Computed values

formula  space group  system  functional  remark  magnetization M [μB per atom]
Ba₂CaRuSe₆  I4/m  (001) biaxial strain, ε = +2.4%  DFT (r2SCAN)  -  0.12
Sn₂MnTe₄  C2/m  moments aligned in the same direction  DFT-LDA  -  0.50
HfVSi  P6̄2m  -  DFT (r2SCAN)  -  0.40
Fe6PtNi  Fm-3m  +1.5% biaxial strain in the (110) plane  DFT (PBEsol)  -  2.08
MgMnF₆  Fm3̄m  90-degree spiral spin configuration  DFT (r2SCAN)  -  0.00
TiIrCoCu  F-43m  -  vdW-DF2  -  0.11
Pd₆NiBi  P4/mmm  uniaxial [001] strain of +1%  DFT (r2SCAN)  -  0.25
Fe₅PtPd₄  Cmmm  -  DFT (PBEsol)  -  1.62
TiFeNi₂  I4/mmm  -  DFT (r2SCAN)  doubtful  0.63
Y₃MnAl₃Ga₂  P6̄2m  in the unit cell of Y₃MnAl₃Si₂  DFT (r2SCAN)  -  0.31
TiCoPtZn  I4̄m2  -  AM05  -  0.00
Ti₂FeCu₉  P4/mmm  -  optPBE-vdW  doubtful  0.37